At the mBJ level, Ca2ScTaO6 in P4/mmm shows a calculated bandgap of 3.25 eV.